Q: What does r2SCAN+rVV10 give for the (110) surface of CuHgBeAlTe4 in P2221?
A: The surface energy σ is 0.51 J m-2.

Q: What does r²SCAN give for tetragonal Ti₂BN (112) in I4₁/amd, #141?
A: The surface energy σ is 2.07 J m-2.

Q: What does r²SCAN give for thortveitite-type zinc pyrovanadate (110)?
A: The surface energy σ is 0.48 J m-2.

Q: What does r²SCAN give for tetragonal Ba₄P₂S (211) in I4̄2d, #122 (remark: perhaps lowered by a distortion)?
A: The surface energy σ is 0.56 J m-2.

Task: estimate the r²SCAN result for the (171) surface of Y2CdGa3Ge in Cmmm (remark: perhaps lowered by a distortion).
Answer: surface energy σ 0.88 J m-2

Task: estimate the r2SCAN+rVV10 result for the (110) surface of Th4O7 in Fd-3m.
Answer: surface energy σ 1.47 J m-2

Q: What does r²SCAN give for tetragonal Zr₂Ge (001) in I4/mcm, #140?
A: The surface energy σ is 2.01 J m-2.

Q: What does r²SCAN give for hexagonal ZrGa₂Se₄ (0001) in P6₃/mmc, #194?
A: The surface energy σ is 0.03 J m-2.

Q: What does r2SCAN+rVV10 give for tetragonal AlLaN₂ (100) in P4/nmm, #129?
A: The surface energy σ is 1.61 J m-2.

Q: What does r²SCAN give for triclinic Mo₄Cu₂O₁₃ (001) in P1̄, #2?
A: The surface energy σ is 0.31 J m-2.

Q: What does r²SCAN give for trigonal CuNiSb₂ (202̄1) in P3̄m1, #164 (no spin)?
A: The surface energy σ is 0.75 J m-2.

Task: estimate the r²SCAN result for cubic InAuTh (100) in F4̄3m, #216.
Answer: surface energy σ 1.31 J m-2

Q: What does r2SCAN+rVV10 give for the (0001) surface of CsAc3Sb2S2 in R-3m (remark: may be polar)?
A: The surface energy σ is 0.75 J m-2.

Task: estimate the r²SCAN result for the (110) surface of KNbO3 in Pm-3m.
Answer: surface energy σ 1.09 J m-2

Q: What does r²SCAN give for monoclinic Zr₄ZnSr₂₃O₃₂ (010) in Cm, #8?
A: The surface energy σ is 1.34 J m-2.

Q: What does r2SCAN+rVV10 give for tetragonal MnMg₂N₂ (110) in I4/mmm, #139?
A: The surface energy σ is 0.90 J m-2.

Q: What does r²SCAN give for triclinic Na₃SbO (11̄1) in P1̄, #2?
A: The surface energy σ is 0.38 J m-2.

Q: What does r²SCAN give for orthorhombic Zr₂Sr₃O₆ (011) in Cmc2₁, #36 (remark: may be polar)?
A: The surface energy σ is 1.04 J m-2.

Task: estimate the r²SCAN result for orthorhombic VCsTeO₆ (011) in Ima2, #46 (remark: may be polar).
Answer: surface energy σ 1.01 J m-2

Q: What does r²SCAN give for orthorhombic Pt₆RhGe (151) in Cmcm, #63?
A: The surface energy σ is 1.63 J m-2.

Q: What does r²SCAN give for the (0001) surface of Ba23ZnSb8(BO3)8 in P3m1 (remark: may be polar)?
A: The surface energy σ is 0.61 J m-2.

Q: What does r²SCAN give for tetragonal HgAg₂GeS₄ (001) in I4̄2m, #121 (remark: may be polar)?
A: The surface energy σ is 0.91 J m-2.

Q: What does r²SCAN give for triclinic Ta₇La₈SiO₃₁F (100) in P1, #1?
A: The surface energy σ is 0.89 J m-2.

Q: What does r2SCAN+rVV10 give for trigonal Cd₄Ca₇Sb₄Te₅ (011̄5) in P3̄m1, #164?
A: The surface energy σ is 0.51 J m-2.